Crystal	Space group	System	Functional	Remark	Result
monoclinic hafnium(IV) oxide	No. 14	complex formed by a Si atom occupying a Hf lattice site and a La atom occupying a Hf lattice site, charge -1, C1 symmetry, local vibrational mode: the highest of 3, mainly a stretch of O-Si	r2SCAN	the structure may be metastable in r2SCAN	share of the mode's kinetic energy (on an O 1.63 Å from the defect's Si) 0.74; share of the mode's kinetic energy (on the defect's Si) 0.16; share of the mode's kinetic energy (on an O 1.67 Å from the defect's Si) 0.04
zinc-blende indium monophosphide	No. 216	complex formed by a P-on-In antisite and a C atom occupying a P lattice site, charge +1, C3v symmetry, local vibrational mode: the highest of 8 found about its light atoms, mainly a stretch of P-C	r2SCAN	further local modes may be missing	share of the mode's kinetic energy (on the defect's C) 0.80; share of the mode's kinetic energy (on the defect's P) 0.20; angle of the motion from a ⟨111⟩ direction (for the defect's C) 0 degrees
wurtzite gallium mononitride	-	complex formed by F in an interstitial position and a P atom occupying a N lattice site, charge +1, Cs symmetry, local vibrational mode: the 2nd highest of 4, mainly a stretch of Ga-P, in a phonon gap	r2SCAN	-	share of the mode's kinetic energy (on the defect's P) 0.62; share of the mode's kinetic energy (on the defect's F) 0.12; share of the mode's kinetic energy (on a Ga 2.20 Å from the defect's P) 0.12; share of the mode's kinetic energy (on a Ga 2.21 Å from the defect's P) 0.03; share of the mode's kinetic energy (on a Ga 2.22 Å from the defect's P) 0.03; angle of the motion from the c axis (for the defect's P) 74 degrees
wurtzite zinc monoxide	No. 186	complex formed by a Si atom occupying a Zn lattice site and an Ag atom occupying a Zn lattice site, charge +1, C1 symmetry, local vibrational mode: the 4th highest of 5, mostly of atoms other than the defect's Si	r2SCAN	-	share of the mode's kinetic energy (on an O 1.67 Å from the defect's Si, the higher in share of 2 such) 0.32; share of the mode's kinetic energy (on an O 1.67 Å from the defect's Si, the lower in share of 2 such) 0.27; share of the mode's kinetic energy (on an O 1.66 Å from the defect's Si) 0.26; share of the mode's kinetic energy (on an O 1.63 Å from the defect's Si) 0.10; share of the mode's kinetic energy (on the defect's Si) 0.04
zinc-blende SiGe	-	complex formed by a P atom occupying a Si lattice site and a B atom occupying a Ge lattice site, an ordered alloy, charge 0, C3v symmetry, local vibrational mode: the 3rd highest of 5, 2-fold degenerate, in a phonon gap	r2SCAN	-	share of the mode's kinetic energy (on the defect's P) 0.47; share of the mode's kinetic energy (on a Si 2.12 Å from the defect's B, the highest in share of 3 such) 0.06; share of the mode's kinetic energy (on a Si 2.12 Å from the defect's B, the 2nd highest in share of 3 such) 0.06; share of the mode's kinetic energy (on a Si 2.12 Å from the defect's B, the 3rd highest in share of 3 such) 0.06
bixbyite In2O3	Ia-3	interstitial O next to interstitial O, charge -2, C1 symmetry, local vibrational mode: the 3rd highest of 5	r2SCAN	-	share of the mode's kinetic energy (on an O 2.64 Å from the defect's O) 0.03
ZB gallium monoarsenide	-	complex formed by a Si atom occupying an As lattice site and an O atom occupying an As lattice site, charge 0, Cs symmetry, local vibrational mode: the 4th highest of 6	r2SCAN	-	share of the mode's kinetic energy (on the defect's O) 0.92; share of the mode's kinetic energy (on a Ga 2.03 Å from the defect's O, the higher in share of 2 such) 0.02; share of the mode's kinetic energy (on a Ga 2.03 Å from the defect's O, the lower in share of 2 such) 0.02; angle of the motion from a ⟨110⟩ direction (for the defect's O) 1 degrees
CuAu-type InGaAs2	-	complex formed by an As vacancy and a Be atom occupying a Ga lattice site, In and Ga in alternate (001) planes (the real alloy is mostly random), charge 0, Cs symmetry, local vibrational mode: the 3rd highest of 3	r2SCAN	-	share of the mode's kinetic energy (on the defect's Be) 0.89; share of the mode's kinetic energy (on an As 2.22 Å from the defect's Be) 0.04; angle of the motion from the c axis (for the defect's Be) 51 degrees
2H-moly disulfide	No. 194	complex formed by a Se atom occupying a S lattice site and a C atom occupying a S lattice site, 2H polytype, at the measured lattice, charge 0, C3v symmetry, local vibrational mode: the highest of 3, 2-fold degenerate	r2SCAN	-	share of the mode's kinetic energy (on the defect's C) 0.93; share of the mode's kinetic energy (on a Mo 2.01 Å from the defect's C, the higher in share of 2 such) 0.02; share of the mode's kinetic energy (on a Mo 2.01 Å from the defect's C, the lower in share of 2 such) 0.02; share of the mode's kinetic energy (on a Mo 2.02 Å from the defect's C) 0.02
diamond-cubic germanium	No. 227	complex formed by O in an interstitial position and N at a substitutional site, at the measured lattice, charge +1, Cs symmetry, local vibrational mode: the highest of 5, an asymmetric Ge-O-Ge stretch	r2SCAN	-	share of the mode's kinetic energy (on the defect's O) 0.91; share of the mode's kinetic energy (on a Ge 1.75 Å from the defect's O) 0.06; share of the mode's kinetic energy (on a Ge 1.81 Å from the defect's O) 0.03; angle of the motion from a ⟨111⟩ direction (for the defect's O) 1 degrees
α-quartz GeO2	P3121	Si on Ge's site next to Si on Ge's site, charge 0, C1 symmetry, local vibrational mode: the 14th highest of 16, in a phonon gap	r2SCAN	-	share of the mode's kinetic energy (on an O 1.63 Å from the defect's Si, the highest in share of 4 such) 0.23; share of the mode's kinetic energy (on an O 1.62 Å from the defect's Si, the highest in share of 3 such) 0.12; share of the mode's kinetic energy (on an O 1.62 Å from the defect's Si, the 2nd highest in share of 3 such) 0.12; share of the mode's kinetic energy (on one of the defect's two Si) 0.11; share of the mode's kinetic energy (on an O 1.63 Å from the defect's Si, the 2nd highest in share of 4 such) 0.09; share of the mode's kinetic energy (on an O 1.63 Å from the defect's Si, the 3rd highest in share of 4 such) 0.08
zinc-blende gallium monophosphide	No. 216	complex formed by H in an interstitial position and a Ga vacancy, charge -2, C3v symmetry, local vibrational mode: the highest of 3, mainly a stretch of P-H	r2SCAN	-	share of the mode's kinetic energy (on the defect's H) 0.97; share of the mode's kinetic energy (on a P 1.42 Å from the defect's H) 0.03; angle of the motion from a ⟨111⟩ direction (for the defect's H) 0 degrees
cubic Y2O3	Ia-3	F on O's site next to Si on Y's site, charge -1, C1 symmetry, local vibrational mode: the highest of 2, mainly a stretch of O-Si	r2SCAN	-	share of the mode's kinetic energy (on an O 1.71 Å from the defect's Si) 0.63; share of the mode's kinetic energy (on the defect's Si) 0.29; angle of the motion from a ⟨100⟩ direction (for the defect's Si) 26 degrees
β-carborundum	-	complex formed by a C vacancy and a B atom occupying a Si lattice site, 3C polytype, charge +1, C3v symmetry, local vibrational mode: the only one, mostly of atoms other than the defect's B, 2-fold degenerate, in a phonon gap	r2SCAN	-	share of the mode's kinetic energy (on a C 1.64 Å from the defect's B, the highest in share of 3 such) 0.19; share of the mode's kinetic energy (on a C 1.64 Å from the defect's B, the 2nd highest in share of 3 such) 0.18; share of the mode's kinetic energy (on a C 1.64 Å from the defect's B, the 3rd highest in share of 3 such) 0.14; share of the mode's kinetic energy (on a nearby C, the higher in share of 2 such) 0.06; share of the mode's kinetic energy (on a nearby C, the lower in share of 2 such) 0.05; share of the mode's kinetic energy (on the defect's B) 0.05
monoclinic zirconium(IV) oxide	No. 14	complex formed by an O self-interstitial and a Ge atom occupying a Zr lattice site, charge +1, C1 symmetry, local vibrational mode: the only one, mainly a stretch of O-O	r2SCAN	-	share of the mode's kinetic energy (on the defect's O) 0.51; share of the mode's kinetic energy (on an O 1.34 Å from the defect's O) 0.48
β-Ga2O3	C2/m	N on O's site next to Ti on Ga's site, charge 0, at a 3-fold site of O and a 6-fold site of Ga, Cs symmetry, local vibrational mode: the only one, mainly a stretch of Ti-N	r2SCAN	-	share of the mode's kinetic energy (on the defect's N) 0.81; share of the mode's kinetic energy (on a Ti 1.79 Å from the defect's N) 0.09